Computed values

DFT-PBEsol predicts that Li3Zr2Ir3B (R3m) (-1.5% uniaxial strain along [0001]) has a density of states within about 0.2 eV of the Fermi level of 0.580 states/eV per atom, an energy relative to the unstrained cell of 2.050 meV/atom and a uniaxial stress, positive in tension of -2.906 GPa.

DFT-PBE predicts that Mo2 Se8 V1 W1 (#187) (+1% biaxial strain in the (0001) plane) has a density of states within about 0.4 eV of the Fermi level of 0.146 states/eV per atom, a spin polarisation near the Fermi level of -27.14 % and a largest spin moment on one atom of 1.156 μB.

DFT-PBE predicts that ordered PbHgS<sub>0.5</sub>Se<sub>1.5</sub> (#6) has a density of 7.475 g/cm³, a mean distance to the nearest neighbour of 2.734 Å, a lattice constant a of 7.408 Å, a lattice constant b of 4.334 Å, a lattice constant c of 7.504 Å and a β of the conventional cell of 90.12 °.

MACE-MPA-0 (machine-learned potential) gives Hf1 Nb1 O6 Sn2 (#123) a volume of 14.0 Å³/atom.

PBE+U gives Eu3 Mo2 O9 (#167) a net magnetic moment of 1.50 μB/atom.

SevenNet-0 (machine-learned potential) predicts that ilmenite-type MnNiO<sub>3</sub> has a shear modulus (Hill average) of 61.40 GPa, a Young's modulus (Hill average) of 161.6 GPa, an elastic constant C11 of 234.1 GPa, an elastic constant C12 of 114.4 GPa, an elastic constant C13 of 101.1 GPa and an elastic constant C33 of 218.6 GPa.

DFT-PBE gives Au3 Ba2 O8 Sc3 (#155) (remark: doubtful) a hole mass (harmonic mean over directions) of 2.094 m_e.

PBE+U gives Cu1 O6 Pb2 Te1 (#87) (+1% biaxial strain in the (001) plane) a mean electron effective mass of 1.55 m_e.